{"compound": "triclinic PtTe5", "space_group": "P-1", "method": "r²SCAN", "cell volume per atom [Å^3/atom]": 29.7}
{"compound": "NiAuAg2", "space_group": "R3m", "method": "LDA", "remark": "doubtful", "magnetic moment per atom [Bohr magnetons per atom]": 0.06}
{"compound": "rocksaline MgMoN2", "system": "biaxial ε_∥ = +1.6%, (11-20) plane", "method": "GGA-PBEsol", "strain-induced change in total energy [meV/atom]": 8.374, "avg. in-plane stress (+ = tension) [GPa]": 8.773}
{"compound": "W5Mo4", "space_group": "I4/mmm", "method": "r²SCAN", "remark": "without LO-TO splitting", "highest-frequency Γ mode without LO–TO splitting [cm-1]": 257}
{"compound": "Ta3Mo5", "space_group": "P-4m2", "method": "r²SCAN", "room-temperature resistivity [μΩ-cm]": 5.9}
{"compound": "cubic ordered Mg0.25Hg0.75Se", "space_group": "P-43m", "method": "GGA-PBEsol", "lowest ω_opt(Γ) (< 0 if imaginary) [cm-1]": 16.20}
{"compound": "tetragonal Ac4SeS3Br4", "space_group": "I-42m", "method": "r2SCAN-L", "computed electronic band gap [eV]": 3.16}
{"compound": "orthorhombic Sc2Co3Ir3B4", "space_group": "Cmmm", "method": "HSE", "remark": "doubtful: it relaxed to a cell whose proportions differ from the given one's by over 8%", "average DOS within approximately ±0.4 eV of the Fermi level [states/eV per atom]": 0.249, "G_Hill [GPa]": 140.8, "Hill Young's modulus E_H [GPa]": 357.2, "largest normal-mode wavenumber at the simulation cell's Brillouin-zone center [cm-1]": 888.8, "mixing enthalpy with respect to P6/mmm ScIr3B2 and P6/mmm ScCo3B2 [meV/atom]": 9.095, "Poisson's ratio (Voigt–Reuss–Hill average)": 0.268}